compound; symmetry; system; functional; remark; result
InF3(01-12); -; ligand transfer F* + CCl4 → Cl* + CFCl3, which hands Cl to a top In atom (originally bonded to 6 F), 1.17 nm² cell; RPBE//r2SCAN+rVV10; not checked against measurements; "E_ads of the reactant prior to reaction (more negative = stronger binding) 0.32 eV; ΔE (separated reactants → separated products) -0.43 eV; ΔE_rxn (separated reactants → adsorbed products, before desorption) 0.33 eV"
Ru; P63/mmc; Al-P pair (Al on Ru's site and P on Ru's site), 96-site supercell; PBEsol on rescaled r2SCAN geometries; "the same calculation in r2SCAN missed its lab check on indium's pairs in Cu and Ag; the interaction reaches far, so further shells and periodic images may matter"; binding energy (most stable structure identified, positive for attraction and negative for repulsion) 0.143 eV
ferroelectric t-PbZr0.5Ti0.5O3(001) (P4mm) between (001)-oriented platinum plates with no voltage across them; -; 16 cation planes thick, ending in (Zr,Ti)O2 below and PbO above, ordered alloy, fcc Pt strained to fit the film, abrupt single-domain model, polarized toward the top interface; PBEsol with a finer k-mesh on r2SCAN+rVV10 geometries; the same calculation in HSE06 missed its lab check; "electron Schottky barrier height with polarization pointing away from the interface 1.27 eV; n-type Schottky barrier with polarisation pointing towards the interface 1.03 eV; p-type Schottky barrier with polarisation pointing away from the interface 1.12 eV; Schottky barrier for holes ΦBp (P toward the contact) 1.37 eV"
amorphous In-Ga-Zn-O (In:Ga:Zn = 1:2:1); -; "H atom (neighbours In at 1.79 Å (which has 5 O), Ga at 2.02 Å (5 O), Zn at 2.04 Å (4 O); nearest O at 2.37 and 2.41 Å) at an O vacancy with one H 3.8 Å away (charge 0; as H on metal; the missing O was bonded to 1 In and 2 Ga; the metals nearest to the vacant site are In at 1.5 Å, Ga at 1.8 Å, Zn at 2.3 Å, Ga at 2.8 Å and Zn at 3.7 Å)"; HSE06 on r2SCAN geometries; "not checked against measurements; a learned potential made the glass; this form is never the stable one in HSE06"; "¹H isotropic hyperfine coupling constant 18 MHz; ¹H hyperfine interaction along the principal axis of weakest coupling 17.0 MHz; principal ¹H hyperfine coupling constant of intermediate magnitude 17.3 MHz; largest-magnitude eigenvalue of the ¹H hyperfine matrix 19.6 MHz"
CH2CC* → CHCC* + H*, Al/Cu-terminated η2-CuAl(001), axes b < c < a; -; -; optB88-vdW//rev-vdW-DF2; not checked against measurements; reaction energy at infinite separation of the adsorbed species 0.45 eV
amorphous Ga-Zn oxide (Ga:Zn = 1:1); -; "O atom (bonded to 2 Ga and 1 Zn; 3.17 Å from the defect) at an O vacancy holding one H (charge +1; as H on metal; the missing O was bonded to 2 Ga and 1 Zn; nearest metals Ga at 1.8 Å, Zn at 2.0 Å, Ga at 3.1 Å, Ga at 3.5 Å and Zn at 3.6 Å)"; r2SCAN; "such values missed their lab check; a learned potential made the glass"; "¹⁷O NMR quadrupolar coupling parameter C_Q 4.72 MHz; asymmetry parameter of the nuclear quadrupole interaction 0.55"
second transition state in the aqueous cleavage of the Ge-O bond of Ge(OH)F2-OSiH3 (a cluster model of SiGe's oxide) by water; -; "3 further explicit waters, in pure water, associative path; at this point: Ge-O forms"; ωB97M-V/SMD//B3LYP-D4; -; "Wiberg bond index of the Ge–O bond to the leaving group 0.70; IAO-derived charge of the germanium center 1.81 e; intrinsic atomic orbital (IAO) charge of the departing oxygen -0.99 e; WBI(Ge–O, forming) 0.07"
pre-reactive complex for gas-phase ligand exchange between ReCl5 and AlI3 to form ReCl4I and AlClI2; -; triplet spin state; ωB97X-D3(BJ); -; "Al–Cl distance (bond formed in the reaction) 2.36 angstrom; Al–Cl Mayer BO (bond made in the reaction) 0.56"
monoclinic HfO2; -; strontium incorporated on the hafnium sublattice neighboring zirconium incorporated on the hafnium sublattice (Sr_{Hf}–Zr_{Hf}), charge -1, spin 1/2, about C1 symmetry, nucleus: Hf with 7 O at 1.97 to 2.28 Å, 2.1 Å from the atom with the most spin; DD-PBE0 on HSE06 geometries; the isotropic part lacks core polarization; "isotropic component of the ¹⁷⁷Hf hyperfine tensor -21.8 MHz; dipolar ¹⁷⁷Hf hyperfine coupling constant T (A∥ = a_iso + 2T) -1.07 MHz"
gas-phase dissociation Cu(nacnac)(OH2) → Cu(nacnac) + H2O; -; nacnac: N,N'-dimethyl-2,4-pentanediiminato; r2SCAN-D4//ωB97X-D3(BJ); not checked against measurements; 0 K bond dissociation energy 0.34 eV
H/Ag(100) (single adatom); -; -; PBEsol; not checked against measurements; energy of adsorption from the free atom (negative for stable adsorption) -2.266 eV
AlN(10-10) passivated with one NH2 group per top-layer Al and one H atom per top-layer N; -; "reaction N-AlMeCl* + NH2 → N-AlCl(NH2)* + Me (ligand's substitution by a radical; following N-H* + AlMe2Cl → N-AlMeCl* + CH4; the grafted Al is bonded to one N and one NH2 of the surface), 0.93 nm² supercell"; rev-vdW-DF2//r2SCAN+rVV10; not checked against measurements; "barrier height ΔE‡ referenced to the adsorbed reactant state 0.70 eV; barrier height measured from the separated reactants 0.49 eV; reverse barrier height measured from the adsorbed product state 1.84 eV"